Task: estimate the GFN1-xTB (tight binding) result for cubic ordered Sn0.125Si0.375Ge0.5 (P-43m, no. 215) (+2% biaxial strain in the (001) plane, other dimensions held) (remark: without LO-TO splitting).
Answer: highest zone-center phonon 306 cm⁻¹